Calculated properties

Calculations on Cu2HfP2 (P-3m1, #164) with r2SCAN yield a resistivity temperature coefficient α at 300 K of 0.38 % per K, a volume resistivity at 77 K of 3.5 micro-ohm cm, an electrical resistivity ρ at 300 K of a 8 nm wire oriented along the most favourable of the three axes of 52 micro-ohm cm, a 300 K current-weighted mean free path of conduction electrons of 20 nm, a Drude momentum relaxation time at 300 K of 30 fs and an electron thermal conductivity ke at 300 K (WF law) of 30 W/m·K.
Calculations on Ge2LaRh2 (I4/mmm, #139) with r2SCAN yield a resistivity temperature coefficient α at 300 K of 0.36 % per K, a volume resistivity at 77 K of 3.7 micro-ohm cm, an electrical resistivity ρ at 300 K of a 8 nm wire oriented along the most favourable of the three axes of 21 micro-ohm cm, a 300 K current-weighted mean free path of conduction electrons of 8.5 nm, a Drude momentum relaxation time at 300 K of 14 fs and an electron thermal conductivity ke at 300 K (WF law) of 33 W/m·K.
Calculations on ThNiSi (I41md) with r2SCAN yield a resistivity temperature coefficient α at 300 K of 0.36 % per K, a volume resistivity at 77 K of 14 micro-ohm cm, an electrical resistivity ρ at 300 K of a 8 nm wire oriented along the most favourable of the three axes of 87 micro-ohm cm, a 300 K current-weighted mean free path of conduction electrons of 2.3 nm, a Drude momentum relaxation time at 300 K of 6.7 fs and an electron thermal conductivity ke at 300 K (WF law) of 9.3 W/m·K.
Calculations on YIrAl5 (P4/mmm) with PBEsol+SOC yield a resistivity temperature coefficient α at 300 K of 0.38 % per K, a volume resistivity at 77 K of 1.7 micro-ohm cm, an electrical resistivity ρ at 300 K of a 8 nm wire oriented along the most favourable of the three axes of 23 micro-ohm cm, a 300 K current-weighted mean free path of conduction electrons of 14 nm, a Drude momentum relaxation time at 300 K of 18 fs and an electron thermal conductivity ke at 300 K (WF law) of 55 W/m·K.
Calculations on CuS4Zr2 (Fd-3m, #227) with r2SCAN yield a resistivity temperature coefficient α at 300 K of 0.37 % per K, a volume resistivity at 77 K of 9.4 micro-ohm cm, an electrical resistivity ρ at 300 K of a 8 nm wire oriented along the most favourable of the three axes of 82 micro-ohm cm, a 300 K current-weighted mean free path of conduction electrons of 3.6 nm, a Drude momentum relaxation time at 300 K of 7.5 fs and an electron thermal conductivity ke at 300 K (WF law) of 12 W/m·K.
Calculations on TiPdPtAu (I-4m2) with r2SCAN yield a resistivity temperature coefficient α at 300 K of 0.36 % per K, a volume resistivity at 77 K of 1.6 micro-ohm cm, an electrical resistivity ρ at 300 K of a 8 nm wire oriented along the most favourable of the three axes of 18 micro-ohm cm, a 300 K current-weighted mean free path of conduction electrons of 15 nm, a Drude momentum relaxation time at 300 K of 26 fs and an electron thermal conductivity ke at 300 K (WF law) of 70 W/m·K.
With r2SCAN, we obtain for YNi12B6 (R-3m) a resistivity temperature coefficient α at 300 K of 0.41 % per K, a volume resistivity at 77 K of 2.6 micro-ohm cm, an electrical resistivity ρ at 300 K of a 8 nm wire oriented along the most favourable of the three axes of 33 micro-ohm cm, a 300 K current-weighted mean free path of conduction electrons of 6.1 nm, a Drude momentum relaxation time at 300 K of 18 fs and an electron thermal conductivity ke at 300 K (WF law) of 30 W/m·K.
Calculations on C15 CaPt2 (Fd-3m, #227) with r2SCAN yield a resistivity temperature coefficient α at 300 K of 0.35 % per K, a volume resistivity at 77 K of 5.0 micro-ohm cm, an electrical resistivity ρ at 300 K of a 8 nm wire oriented along the most favourable of the three axes of 41 micro-ohm cm, a 300 K current-weighted mean free path of conduction electrons of 5.2 nm, a Drude momentum relaxation time at 300 K of 8.2 fs and an electron thermal conductivity ke at 300 K (WF law) of 30 W/m·K.
Calculations on PtB (P-3m1) with PBEsol+SOC yield a resistivity temperature coefficient α at 300 K of 0.38 % per K, a volume resistivity at 77 K of 3.3 micro-ohm cm, an electrical resistivity ρ at 300 K of a 8 nm wire oriented along the most favourable of the three axes of 49 micro-ohm cm, a 300 K current-weighted mean free path of conduction electrons of 30 nm, a Drude momentum relaxation time at 300 K of 42 fs and an electron thermal conductivity ke at 300 K (WF law) of 42 W/m·K.
With r2SCAN, we obtain for As2Ni4Sc (P4_2/mnm, #136) a resistivity temperature coefficient α at 300 K of 0.37 % per K, a volume resistivity at 77 K of 5.4 micro-ohm cm, an electrical resistivity ρ at 300 K of a 8 nm wire oriented along the most favourable of the three axes of 29 micro-ohm cm, a 300 K current-weighted mean free path of conduction electrons of 5.3 nm, a Drude momentum relaxation time at 300 K of 16 fs and an electron thermal conductivity ke at 300 K (WF law) of 20 W/m·K.
With r2SCAN, we obtain for Si2Zr (Cmcm, #63) a resistivity temperature coefficient α at 300 K of 0.41 % per K, a volume resistivity at 77 K of 1.4 micro-ohm cm, an electrical resistivity ρ at 300 K of a 8 nm wire oriented along the most favourable of the three axes of 32 micro-ohm cm, a 300 K current-weighted mean free path of conduction electrons of 15 nm, a Drude momentum relaxation time at 300 K of 21 fs and an electron thermal conductivity ke at 300 K (WF law) of 43 W/m·K.
With r2SCAN, we obtain for L12 Cu3Pd (Pm-3m, #221) a resistivity temperature coefficient α at 300 K of 0.36 % per K, a volume resistivity at 77 K of 0.41 micro-ohm cm, an electrical resistivity ρ at 300 K of a 8 nm wire oriented along the most favourable of the three axes of 12 micro-ohm cm, a 300 K current-weighted mean free path of conduction electrons of 33 nm, a Drude momentum relaxation time at 300 K of 34 fs and an electron thermal conductivity ke at 300 K (WF law) of 270 W/m·K.
With r2SCAN, we obtain for C15 LaRh2 a resistivity temperature coefficient α at 300 K of 0.35 % per K, a volume resistivity at 77 K of 5.3 micro-ohm cm, an electrical resistivity ρ at 300 K of a 8 nm wire oriented along the most favourable of the three axes of 53 micro-ohm cm, a 300 K current-weighted mean free path of conduction electrons of 6.8 nm, a Drude momentum relaxation time at 300 K of 13 fs and an electron thermal conductivity ke at 300 K (WF law) of 26 W/m·K.
With PBEsol+SOC, we obtain for CuLaSb2 (P4/nmm, #129) a resistivity temperature coefficient α at 300 K of 0.35 % per K, a volume resistivity at 77 K of 5.5 micro-ohm cm, an electrical resistivity ρ at 300 K of a 8 nm wire oriented along the most favourable of the three axes of 42 micro-ohm cm, a 300 K current-weighted mean free path of conduction electrons of 7.7 nm, a Drude momentum relaxation time at 300 K of 8.8 fs and an electron thermal conductivity ke at 300 K (WF law) of 27 W/m·K.
Calculations on α2-GaTi3 with r2SCAN yield a resistivity temperature coefficient α at 300 K of 0.38 % per K, a volume resistivity at 77 K of 5.6 micro-ohm cm, an electrical resistivity ρ at 300 K of a 8 nm wire oriented along the most favourable of the three axes of 39 micro-ohm cm, a 300 K current-weighted mean free path of conduction electrons of 5.0 nm, a Drude momentum relaxation time at 300 K of 15 fs and an electron thermal conductivity ke at 300 K (WF law) of 14 W/m·K.
Calculations on Ga3LaNi (I4mm, #107) with r2SCAN yield a resistivity temperature coefficient α at 300 K of 0.35 % per K, a volume resistivity at 77 K of 4.1 micro-ohm cm, an electrical resistivity ρ at 300 K of a 8 nm wire oriented along the most favourable of the three axes of 38 micro-ohm cm, a 300 K current-weighted mean free path of conduction electrons of 6.4 nm, a Drude momentum relaxation time at 300 K of 9.2 fs and an electron thermal conductivity ke at 300 K (WF law) of 32 W/m·K.